We ran DFT (PBEsol) on PbRuP$_{2}$ [R3m] (at 8 GPa) and found that its theoretical band gap is 0.00 eV.

When macedonite (PbTiO$_{3}$) (+4.5% uniaxial strain along [110], other dimensions held) is calculated with GW (G0W0@LDA), the theoretical band gap is 3.14 eV.

We ran r2SCAN meta-GGA on wurtzite ZnS [P63mc] and found that its theoretical band gap is 2.82 eV. Experiment gives ZnS (P63mc) a band gap of 3.91 eV (2H, 2 K, gap at Gamma).

When Na3SbS3 [R3c] is calculated with HSE06@PBE, the theoretical band gap is 3.28 eV.

When Ba$_{2}$HfReO$_{6}$ [P4/mmm] is calculated with DFT-LDA, the theoretical band gap is 0.00 eV.

We ran LDA (VWN) on Zn$_{2}$SSe [P-4m2] (+3% biaxial strain in the (001) plane, other dimensions held) and found that its theoretical band gap is 1.00 eV.

We ran DFT-LDA on Pb$_{2}$SnTiO$_{6}$ [P4mm] and found that its theoretical band gap is 2.13 eV.

We ran HSE06 hybrid DFT on B3N2As [P63/mmc] and found that its theoretical band gap is 0.00 eV.